Simulation summary

When La4Ge3S12 [R3c] is calculated with r²SCAN, the me* in the ab plane is 3.6 m_0 and the electron mass parallel to the c-axis is 2.2 m_0.
We ran r²SCAN on Ac2ZrP2N6 [R-3m, no. 166] and found that its minimum phosphorus–nitrogen bond distance d_min is 1.62 Å, its minimum zirconium–nitrogen bond distance d_min is 2.17 Å and its minimum actinium–nitrogen bond distance d_min is 2.88 Å.
When Sc8SiTe3 [Pm, no. 6] is calculated with r²SCAN, the elastic modulus c44 is 61.0 GPa, the elastic modulus c55 is 47.2 GPa, the elastic modulus c66 is 56.7 GPa, the elastic modulus c15 is 0.5 GPa, the elastic modulus c25 is -0.1 GPa and the elastic modulus c35 is 2.4 GPa.
We ran r²SCAN on Ag5Zn4Sn [P4/mmm] and found that its N_4d(EF) of Ag in states/(eV·Ag atom) is 0.037, its N_3d(EF) of Zn in states/(eV·Zn atom) is 0.004, its N_5s(EF) of Sn in states/(eV·Sn atom) is 0.077 and its N_5p(EF) of Sn in states/(eV·Sn atom) is 0.34.
We ran r²SCAN on Sc8MgAg2 [C2/m] and found that its plasma frequency ωp is 1.84 eV, its root-mean-square Fermi velocity is 1.65 ×10⁵ m/s, its product of electrical resistivity ρ and carrier mean free path λ is 26.2 ×10⁻¹⁶ Ω m², its lowest free-carrier plasma energy is 1.62 eV, its Drude plasma energy (maximum over directions) is 2.05 eV and its ρλ product along the best axis is 22.3 ×10⁻¹⁶ Ω m².
We ran r²SCAN on Sc2CoIr3Si4 [P-4m2, no. 115] and found that its V/N is 15.3 Å³ per atom.
We ran r²SCAN on ZnPtIrO6 [P-31c, no. 163] and found that its average net Bader charge per Zn atom is 1.46 e, its average net Bader charge per Pt atom is 1.70 e, its average net Bader charge per Ir atom is 2.20 e and its average net Bader charge per O atom is -0.89 e.
When Ni3ZnB [P63/mmc, no. 194] is calculated with r²SCAN, the mean Bader atomic volume of nickel is 11.2 Å³, the mean Bader atomic volume of zinc is 11.6 Å³ and the mean Bader atomic volume of boron is 6.3 Å³.